[r²SCAN+rVV10] vacuum-separated Hf0.5Zr0.5O2 (011) slab containing 8 cation planes and constructed from the non-centrosymmetric orthorhombic structure (space group Pca2_1), polar axis c, Hf and Zr in alternate planes, 1×2 cell, with 1 × (OH⁻ added on the positive face and H⁺ added on the negative face) per 75 Å² cell (remark: not checked against measurements): mean distance from OH to its 2 neighboring cations at the surface with negative polarization charge = 2.21 Å, mean net charge from Bader analysis of OH with 2 cation neighbours on the polarisation's negative face = -0.71 e